Calculated properties

Q: What does PBEsol give for potassium manganese trichloride(101) surface (#127) (8.1 Å film) (remark: not the ground state)?
A: The VBM depth below vacuum is 6.19 eV.